Calculated properties

We ran r²SCAN on N on O's site in amorphous InGaZnO4 (charge 0, with N bonded to Ga at 1.91 Å, Ga at 1.91 Å, Zn at 2.07 Å) (remark: a learned potential made the glass) and found that its Bader charge of that N is -1.14 e.